First-principles data

Q: What does r2SCAN+D3(BJ) give for trigonal NbW₃S₃Se₅ (P3m1) (+1% biaxial strain in the (0001) plane)?
A: The atomic volume is 20 A^3/atom.

Q: What does DFT (LDA) give for tetragonal BaPbTe₂ (P4/mmm)?
A: The K0 is 40 GPa.

Task: estimate the DFT (r2SCAN) result for TaCu2 (Immm).
Answer: density of states within about 0.2 eV of the Fermi energy 0.317 states/eV per atom and ⟨vF⟩ 5.395 10⁵ m/s

Q: What does DFT (PBEsol) give for hexagonal LaCuO₂ (P6₃/mmc)?
A: The median optical transition energy E_med is 6.209 eV, the modulus of rigidity (Hill average) is 26.25 GPa, the Hill-averaged Young's modulus is 72.99 GPa, the C11 is 164.9 GPa and the C12 is 72.59 GPa.